Calculated properties

| Formula | Symmetry | Case | Functional | Net moment [μB per atom] |
|---|---|---|---|---|
| MnCr2SiSe6 | R3 | +2% biaxial strain in the (0001) plane | DFT (r2SCAN) | 1.1 |